Simulation summary

MACE-MPA-0 (machine-learned potential) predicts that HfZr2SiO8 [Pmm2, orthorhombic] has a volume of 11.1 Å³/atom.